Computed values

amorphous Ta2O5 with 4.7 OH/nm², reaction O-[C3H9Si]* + HfCl4 → O-HfCl3* + [C3H9Si]Cl at a full inhibitor layer of (dimethylamino)trimethylsilane (bound by SiMe3(NMe2) + H* → SiC3H9* + C2H7N; 3.9 per nm²), 1.27 nm² cell, gas at 10 Pa by transition-state theory on r2SCAN+rVV10 (remark: not checked against measurements; a higher saddle may lie on the way; one patch of a glass that a learned potential made; the slab has a lower form; with estimated vibrations) => common logarithm of the net per-site reaction rate in s⁻¹ at 150 °C, competition from other reactions ignored -25.6, common logarithm of the net per-site reaction rate in s⁻¹ at 250 °C, competition from other reactions ignored -20.8, common logarithm of the net per-site reaction rate in s⁻¹ at 350 °C, competition from other reactions ignored -17.5